Calculated properties

O solute atom at a CSL interface of Cu(111) and Mo(110), area per solute 1.11 nm², surface cell ratio 10:8, relative rotation 5.3°, residual Mo strain 0.3% / -1.7%
functional: RPBE
remark: not checked against measurements; an idealized interface, with no sites tried inside the Mo
segregation energy at the most stable site, relative to an interstitial site in bulk Cu (negative = favorable segregation): -1.66 eV

reaction HCHO* → HCO* + H* on Rh(111) precovered with 1.3 hfac per nm², 1.57 nm² cell, hfac: hexafluoroacetylacetonate
functional: r²SCAN+rVV10//rev-vdW-DF2
remark: the same calculation in rev-vdW-DF2 missed its lab check on clean surfaces' barriers; the slab's lower magnetic state isn't used; the clean surface's cell may differ in width
ΔETS relative to the clean surface (gas-phase reference for both): -0.05 eV

amorphous MgAl2O4, one N2 molecule
functional: transition-state theory on rev-vdW-DF2 on r²SCAN+rVV10 geometries
remark: not checked against measurements; a learned potential made the glass; uncertain by an order of magnitude or more; a real film may be far more permeable; in some cells a lower path may be missing, or what the saddle joins is unconfirmed, or the top is approximate, as no saddle converged, or the gas is partly an ion, which semilocal DFT favours
lg P at 25 °C (permeability P in mol/(m·s·Pa), dilute permeant, median over 5 cells): -82.8
lg P at 200 °C (permeability P in mol/(m·s·Pa), dilute permeant, median over 5 cells): -57.8
lg P at 400 °C (permeability P in mol/(m·s·Pa), dilute permeant, median over 5 cells): -45.1

Ni(CH2CHCH2)2 adsorbed on the Cl-precovered (5.2 nm⁻²), Ni/Si-terminated NiSi(111) surface, simulation cell of 1.16 nm² in the surface plane
functional: rev-vdW-DF2
remark: the layer rearranges into a higher form than its reference, and a lower one may exist; the search may have missed a lower arrangement of the layer
minimum adsorbate–surface Ni–Si distance: 2.23 Å
minimum adsorbate–surface C–Si distance: 1.94 Å
minimum adsorbate–surface C–Ni distance: 2.24 Å
longest Ni-C bond length in the adsorbate: 2.27 Å
length of the longest C-C bond within the adsorbed species: 1.49 Å

AlAs (space group F-43m) doped with Cd to 1.4×10²¹ cm⁻³ (6.25% substitution of Al), regularly spaced neutral dopants, constrained to the pristine r2SCAN cell, no SO coupling
functional: r2SCAN
remark: not checked against measurements; the mass is rough, as the band is strongly mixed
zone-folding-corrected Fermi velocity ratio vF(doped)/vF(undoped band): 0.96

RuAl (Pm-3m), atomic oxygen adsorbed on the (110) surface, unreconstructed vicinal (5 4 -1) surface, steps along [1-11], 10.9 Å terraces, one O per 10.3 Å of step, O at the step bonded to 1 step-edge Al, 1 terrace Al and 1 step-edge Ru
functional: r²SCAN+rVV10 on rescaled PBEsol geometries
remark: not checked against measurements; run without spin, though a magnetic state may lie lower
relative energy ΔE with respect to the most favorable terrace site: 0.09 eV

amorphous Ga-Zn oxide (Ga:Zn = 1:2), O atom (bonded to 2 Ga and 1 Zn at 1.88 to 1.95 Å), defect-free, quenched sample 5
functional: r²SCAN with semicore states
remark: such values missed their lab check; a learned potential made the glass
¹⁷O quadrupolar coupling constant C_Q: 4.90 MHz

ordered Mg0.25Zn0.75Se (P-43m), Cr interstitial defect, chemically ordered alloy
functional: r²SCAN with HSE06 band edges
remark: a lower state may be missing; such peaks were too low in GaN
Eem (radiative e⁻ capture, initial charge +2): 1.30 eV

clean AlN(10-10), reaction PH3(g) → PH2* + H* (dissociative adsorption; PH2 goes to the Al atom and H to the N atom) at two top atoms that face each other across a trough (bare Al and bare N), 1.23 nm² cell
functional: r²SCAN+rVV10
outward dipole change Δμ per cell (TS − initial surface): 0.29 e Å
Δμz (outward), adsorbed-product state minus pre-step surface: -0.23 e Å

Si0.5Ge0.5(100), with OH on each dimer's Si and H on its Ge, on alternate sides of the row, band of the bend of GeH bonded to Ge and two Si (2 modes per cell) at the reacting site before the step O-H* + Hf(NMe2)4 → O-Hf(NMe2)3* + HNMe2, 1.2 nm² cell
functional: PBEsol
remark: not checked against measurements; one random arrangement of the alloy; rough, from few k-points
in-plane IR intensity per cell (x + y): 760 km/mol

Si3≡Si• dangling bond near the HfSiO4/Si(001) interface, 0.6 Å into the Si from interface 1, the upper (001) face of Si against HfSiO4, total charge +1, reaction: Si-H + H in a bond of the channel → bare Si + H2
functional: HISS
remark: one path at one site in one model; the H2 is bound to the site; the same calculation in HSE06 missed its lab check
TS energy vs. isolated DB⁰ + H2(g) + h⁺ at the Si VBM: 0.22 eV
FS energy vs. bare neutral DB, H2(g) and a hole at the Si VB edge: -0.35 eV

CH2N(CH2)CH2* → CH2N(CH)CH2* + H* on Pt(111)
functional: harmonic transition-state theory on r²SCAN+rVV10//rev-vdW-DF2
remark: the same calculation in rev-vdW-DF2 missed its lab check on barriers
decadic logarithm of the forward rate coefficient in s⁻¹ at 200 °C: -2.0
decadic logarithm of the forward rate coefficient in s⁻¹ at 300 °C: 0.7
decadic logarithm of the forward rate coefficient in s⁻¹ at 400 °C: 2.5
lg(k_rev/s⁻¹) at 300 °C, site-normalised, unit coverages: 6.0

hexagonal La2O3(0001) hydroxylated to 10.0 OH/nm², reaction OH* + H2O2 → OOH* + H2O (surface group's replacement), 1.20 nm² slab cell
functional: HSE06-D3(BJ)//r²SCAN+rVV10
remark: not checked against measurements; the product isn't quite the equation's
net reaction energy including product desorption, from separated reactants to separated products: -0.34 eV
reaction energy from separated reactants to adsorbed products, before desorption: -0.75 eV
ΔE_des of the gaseous product: 0.41 eV

amorphous In-Ga-Zn oxide (In:Ga:Zn = 1:4:1), O atom (neighbours Ga at 1.81 Å (which has 4 O), Zn at 1.92 Å (4 O), Zn at 1.97 Å (4 O); 2.63 Å from the defect) at an O vacancy (charge +2; the missing O was bonded to 2 Ga and 2 Zn; nearest metals Ga at 2.0 Å, Zn at 2.4 Å, Ga at 2.8 Å, Zn at 2.9 Å and Zn at 3.3 Å), 1 eV broadening, energy scale calibrated to ZnO's measured peak
functional: r²SCAN with a full core hole
remark: such values missed their lab check; a learned potential made the glass
O K-edge XAS peak position (5th of 6 peaks): 542.5 eV
O K-edge XAS peak position (6th of 6 peaks): 545.7 eV

HfO2(-111) (monoclinic, hydroxylated, 2.3 terminal OH nm⁻² + 2.3 bridging OH nm⁻²), N atom (bonded to 2 C and Al, and to Hf of the surface; one of 2 alike) of intact adsorbed Al(NMe2)3, surface coverage 0.76 nm⁻²
functional: HSE06 ΔSCF on r²SCAN+rVV10 geometries
remark: not checked against measurements
N 1s binding energy shift relative to N bonded to 2 C and Al in gas-phase Al(NMe2)3: -0.42 eV

reaction MoCp(CO)2(NO)* + O* → Mo(CO)2(NO)* + cyclo[CH(O)CHCHCHCH]* on Mo(321) precovered with 10.8 O per nm², simulation cell of 1.67 nm² in the surface plane
functional: r²SCAN+rVV10//rev-vdW-DF2
remark: the same calculation in rev-vdW-DF2 missed its lab check on clean surfaces' barriers; the surface itself rearranges; the layer rearranges into a higher form than its reference, and a lower one may exist; only an estimate, as no saddle converged; the clean surface's cell may differ in width; the clean surface's value is doubtful
ΔETS relative to the clean surface (gas-phase reference for both): 3.39 eV

CuGaP2S6 (monolayer, CuInP2S6-type), relaxed from polar initial geometry, dipole pointing upward
functional: PBEsol
remark: not checked against measurements; another form is lower than the polar one
in-plane lattice parameter a: 5.940 Å
height difference h between the uppermost and lowermost atomic planes: 3.25 Å
vertical electric polarisation P_2D (upwards taken as positive): 3.89 pC/m
voltage of the top-side vacuum with respect to the bottom-side vacuum: 0.439 V

gaseous Sc(CH3)2Cl
functional: ωB97X-D3(BJ)
μ: 1.92 D

TiAl (P4/mmm), Ar interstitial defect, in equilibrium with argon at 1 bar, assuming no compound precipitates
functional: RPBE on rescaled r²SCAN geometries
remark: not checked against measurements; run without spin, though r2SCAN would give the crystal moments
log10 of the equilibrium concentration of dissolved Ar in atoms per host atom at 100 °C: -123.5
log10 of the equilibrium concentration of dissolved Ar in atoms per host atom at 400 °C: -71.6
log10 of the equilibrium concentration of dissolved Ar in atoms per host atom at 800 °C: -47.5

zinc-blende ZnS(110), with one H2S for each top Zn, a third of them split into SH and H, N atom (in C6H7N; bonded to 2 H and C, and to Zn of the surface; donating an H bond to S) of reacted aniline (bonded to the surface, from which H2S came loose), coverage 0.82 per nm²
functional: r²SCAN ΔSCF on r²SCAN+rVV10 geometries
remark: its lab check passed, but had no case like this; the surface is metastable, as it has a lower form; other products may be lower
N 1s core-level binding energy (CLBE, from the surface's pre-adsorption vacuum level, aligned to one measured peak): 404.74 eV

gas-phase reaction Mo(Me-amd)3 + NH3 → Mo(NH2)(Me-amd)2 + HMe-amd, Me-amd: N,N'-dimethylacetamidinato
functional: transition-state theory on PBE0-D3(BJ)
remark: not checked against measurements; the saddle lies below the separated products; a ground state's spin is unsure; the reactants first form a complex; the barrier from the reactants' complex may be much higher
log10(k′/s⁻¹), with k′ the pseudo-first-order rate constant at 100 Pa co-reactant and 200 °C: -1.2
log10(k′/s⁻¹), with k′ the pseudo-first-order rate constant at 100 Pa co-reactant and 300 °C: 0.7
log10(k′/s⁻¹), with k′ the pseudo-first-order rate constant at 100 Pa co-reactant and 400 °C: 2.1

Si3N4(0001) (β phase, OH: 6.0 nm⁻², NH: 6.0 nm⁻²), surface O atom (bonded to Si, and to Zn of the adsorbate; accepting an H bond from N; level with the adsorbate-free surface's top heavy atom) beside the adsorbed product of the step O-H* + ZnEt2 → O-ZnEt* + C2H6, surface coverage 0.67 nm⁻²
functional: r²SCAN ΔSCF on r²SCAN+rVV10 geometries
remark: its lab check passed, but had no case like this; the surface is metastable, as it has a lower form; the product may have lower forms
O 1s core-level binding energy (CLBE, from the surface's pre-adsorption vacuum level, aligned to one measured peak): 536.40 eV

the reaction Co(tmeda)Cl2* → CoCl2* + tmeda* on Co/Si-terminated CoSi(100) precovered with 14.1 Si per nm², 1.56 nm² cell, tmeda: tetramethylethylenediamine
functional: optB88-vdW//rev-vdW-DF2
remark: the same calculation in rev-vdW-DF2 missed its lab check on clean surfaces' barriers; the surface itself rearranges; an adsorbed state may be short-lived; a lower path, on which other bonds change too, may exist; only an estimate, as no saddle converged; further bonds break past the saddle
intrinsic activation energy of the surface step, from the adsorbed reactant: 0.64 eV

quartz (SiO2) (P3_221), pair made of C incorporated on the Si sublattice and a Li interstitial defect, charge state 0, total spin 1/2, approximate point group C1
functional: DD-PBE0 on HSE06 geometries
total spin population on the C atoms: 0.69 electrons
total spin population on the Li atoms: 0.01 electrons
total spin population on the O atoms: 0.28 electrons
total spin population on the Si atoms: 0.02 electrons

H2O2-induced oxidation in water of the Al–As linkage in an AlCl2(H2O)–AsH2 cluster representing AlAs, stepwise oxidative pathway, 1 M etchant, 3 added explicit waters
functional: B3LYP-D4/C-PCM
remark: this method missed its lab check; B3LYP-D4 and ωB97M-V disagree, so the saddle may be misplaced; the metal has fewer neighbors than in many solids, so may react far more easily than its film; the metal may hold too few waters; ωB97M-V's barriers on metals are below measured ones
Gibbs energy change at 25 °C on going from the structure at the foot of the ωB97M-V barrier to the one at its top: 53.9 kJ mol⁻¹

vitreous Y2O3, reaction Y-O + H2 → Y-H + H-O of one molecule with one Y-O bond, for one 2.28 Å Y–O bond giving a low product, where the attacked Y has 6 O nearest neighbours and the leaving O has 4 Y at 89°, 100° and 134° to the bond
functional: rev-vdW-DF2 on r²SCAN+rVV10 geometries
remark: barely checked against measurements; a learned potential made the glass; other bonds change too; probably about 0.2 eV too low, to judge by coupled cluster on molecules; the search is unsure in glasses with a metal; the attacked bond doesn't fully break
energy of the transition state with respect to the separated reactants (free molecule and glass): 0.64 eV
barrier height from the molecule's lowest-energy configuration adjacent to the bond: 0.34 eV

one H adatom on bare c-TaN(100) (distorted)
functional: transition-state theory on rev-vdW-DF2
remark: the same calculation in r2SCAN+rVV10 missed its lab check on barriers; a soft, vacancy-free slab, unlike the real crystal
per-path rate constant for hopping in the direction with the second-lowest barrier at 25 °C: 18 s⁻¹
per-path rate constant for hopping in the direction with the second-lowest barrier at 100 °C: 4200 s⁻¹
per-path rate constant for hopping in the direction with the second-lowest barrier at 250 °C: 2.2e+06 s⁻¹
per-path rate constant for hopping in the direction with the second-lowest barrier at 400 °C: 7.3e+07 s⁻¹

interstitial indium near the interface between amorphous HfO2 and the underlying amorphous InGaZn4O7, 6.0 Å into the amorphous HfO2 from interface 1, bonded to 6 O at charge +3, bonded to 1 Hf + 3 O at charge +1
functional: TASK
remark: one site in one model; not converged with the cell's size; the same calculation in HSE06 missed its lab check
Hubbard U of the defect level, U_eff, with q = +2 as the middle charge state: -0.95 eV

clean (-111) surface of monoclinic ZrO2, ordered monolayer of the carboxylic acid C12H24O3 (R-COOH → RCOO* + H*, R = 11-hydroxyundecyl, H* on a surface anion)
functional: BEEF-vdW on rev-vdW-DF2 geometries
remark: this kind of calculation missed its lab check
most favorable packing density by energy per molecule (2.25 or 4.51): 2.25 molecules/nm²

gaseous AlCl(NMe3), name: chloro(trimethylamine)aluminium
functional: G0W0@ωB97X-D3(BJ)//ωB97X-D3(BJ)
remark: not checked against measurements
ionisation energy of occupied level 8, counted from the highest, degenerate levels grouped: 15.0 eV
ionisation energy of occupied level 9, counted from the highest, degenerate levels grouped: 16.9 eV
ionisation energy of occupied level 10, counted from the highest, degenerate levels grouped: 17.5 eV
ionisation energy of occupied level 11, counted from the highest, degenerate levels grouped: 20.8 eV
ionisation energy of occupied level 12, counted from the highest, degenerate levels grouped: 23.6 eV
ionisation energy of occupied level 13, counted from the highest, degenerate levels grouped: 23.9 eV

C on O's site near the interface of amorphous Al2O3 on amorphous InGa3Zn2O8, 1.0 Å into the amorphous InGa3Zn2O8 from interface 1
functional: HISS
remark: one site in one model; shallow levels aren't counted; includes a wider rearrangement of the stack
equilibrium trap charge state with EF at Ev of a-InGa3Zn2O8: 6 e
stable charge state at the CBM of amorphous InGa3Zn2O8: 0.00 e

Si dangling bond (three O back bonds) near the SiO2/Si(001) interface (model 4), 3.3 Å into the amorphous SiO2 from interface 1, total charge +1, reaction: Si-H + H on an anion → bare Si + H2
functional: r2SCAN
remark: one path at one site in one model; only H's modes are counted, with one too many at the saddle; the same calculation in HSE06 missed its lab check
change in forward barrier height due to zero-point energy, for hydrogen: -0.163 eV
zero-point correction to the forward migration or reaction barrier for ²H: -0.115 eV
zero-point energy correction to the reverse barrier for hydrogen: -0.042 eV
zero-point energy correction to the reverse barrier for deuterium: -0.030 eV
zero-point energy correction to the reaction energy, with hydrogen: -0.121 eV
ZPE correction to the reaction energy (D): -0.086 eV